DFT results

perovskite CaTiO3:Nd,Al (1 Nd_Ca + 1 Al_Ti per 8 f.u.), P1, one SQS, σij = 0, pseudocubic frame with a ≤ b ≤ c
functional: PBEsol
remark: not checked against measurements; the perovskite cell's tilts and polarity may come from its cation order; the cell is polar, so this may be a frozen ferroelectric's response; includes local shifts around the defects
ionic polarization P_ion (nominal charges): 4.7 μC/cm2